First-principles data

Zn8Mg31PbO40 (space group I4/m) by the study of doping limits (r2SCAN, against HSE06's band edges) → p-type pinning energy relative to the VBM -0.68 eV, n-type doping limit below the conduction band minimum 3.25 eV
Si9P4S12 (space group I-43m) by the study of doping limits (r2SCAN, against HSE06's band edges) → p-type pinning energy relative to the VBM 1.04 eV, n-type doping limit below the conduction band minimum 0.43 eV
ZrThRbP3 (space group P2_1/m) by the study of doping limits (r2SCAN, against HSE06's band edges) → p-type pinning energy relative to the VBM 0.04 eV, n-type doping limit below the conduction band minimum -0.78 eV
SrB2C2 (space group I4/mcm) by the study of doping limits (r2SCAN, against HSE06's band edges) → p-type pinning energy relative to the VBM 0.06 eV, n-type doping limit below the conduction band minimum -1.76 eV
Al3ScC3 (space group P6_3/mmc) by the study of doping limits (r2SCAN, against HSE06's band edges) → p-type pinning energy relative to the VBM -0.23 eV, n-type doping limit below the conduction band minimum -0.94 eV
Ba2NbN3 (space group C2/c) by the study of doping limits (r2SCAN, against HSE06's band edges) → p-type pinning energy relative to the VBM 0.79 eV, n-type doping limit below the conduction band minimum -0.46 eV, larger of the n-type and p-type doping limits 0.79 eV
ordered Sn0.1Ge0.2Si0.7 (space group I-4m2) by the study of doping limits (r2SCAN, against HSE06's band edges) → p-type pinning energy relative to the VBM -1.46 eV
WSiP3 (space group R3m) by the study of doping limits (r2SCAN+rVV10, against HSE06's band edges) → p-type pinning energy relative to the VBM -0.70 eV, n-type doping limit below the conduction band minimum -0.77 eV
β-HfNI by the study of doping limits (r2SCAN+rVV10, against HSE06's band edges) → p-type pinning energy relative to the VBM -0.28 eV, n-type doping limit below the conduction band minimum -0.57 eV, larger of the n-type and p-type doping limits -0.28 eV
PtLu6I10 (space group P-1) by the study of doping limits (r2SCAN+rVV10, against HSE06's band edges) → p-type pinning energy relative to the VBM -0.40 eV
Cu2BeGeSe4 (space group I-4) by the study of doping limits (r2SCAN, against HSE06's band edges) → p-type pinning energy relative to the VBM 0.01 eV, n-type doping limit below the conduction band minimum 0.59 eV
famatinite-type In0.75Ga0.25As (space group I-42m) by the study of doping limits (r2SCAN, against HSE06's band edges) → p-type pinning energy relative to the VBM -0.59 eV, n-type doping limit below the conduction band minimum -1.08 eV
Nb2Be3N4 (space group P6_3/mmc) by the study of doping limits (r2SCAN, against HSE06's band edges) → p-type pinning energy relative to the VBM -0.49 eV, n-type doping limit below the conduction band minimum 1.13 eV
ZnCaO2 (space group Pnma) by the study of doping limits (r2SCAN, against HSE06's band edges) → p-type pinning energy relative to the VBM 0.67 eV, n-type doping limit below the conduction band minimum 0.26 eV
CdSnN2 (space group Pna21) by the study of doping limits (r2SCAN+rVV10, against HSE06's band edges) → p-type pinning energy relative to the VBM 1.47 eV, n-type doping limit below the conduction band minimum -2.19 eV
MgZn4O5 (space group Cmc21) by the study of doping limits (r2SCAN, against HSE06's band edges) → p-type pinning energy relative to the VBM 0.17 eV, n-type doping limit below the conduction band minimum -1.48 eV